| compound | case | functional | remark | result |
|---|---|---|---|---|
| clean Ru(0001) | reaction AlEt3 → AlEt2* + Et* (AlEt3 = triethylaluminium) at a full inhibitor layer of aniline (bound by aniline → C6H6N* + ½ H2; 1.9 per nm²), less one molecule per cell,, 1.57 nm² supercell | r2SCAN+rVV10 | not checked against measurements | adsorbed-product state energy with respect to the isolated reactants -2.89 eV |
| HI* → H* + I* on Si-terminated NiSi2(111) | - | optB88-vdW//rev-vdW-DF2 | not checked against measurements | reaction energy E_rxn, non-interacting separate adsorbates -1.43 eV |
| the reaction Al(C2H5)I2* → AlI2* + C2H5* on Al-terminated Al3Ta(110) | - | rev-vdW-DF2 | this method puts whole depositions too far uphill | reaction energy E_rxn, non-interacting separate adsorbates 0.45 eV |
| reaction Si(CH3)(OC(CH3)(CHC(CH3)(O)))* → acac* + SiCH3* on Mo(110) | acac: acetylacetonate | r2SCAN+rVV10//rev-vdW-DF2 | not checked against measurements | reaction energy E_rxn, non-interacting separate adsorbates -0.83 eV |